Fe3CoNi2 intermetallic (space group C2/m) by DFT-PBE => net moment 1.76 μB per atom
zirconium silicide (ZrSi2) (space group Fm-3m) by r²SCAN+rVV10 => density of states within about 0.2 eV of the Fermi level 0.873 states/eV per atom, mean Fermi velocity 4.934 10⁵ m/s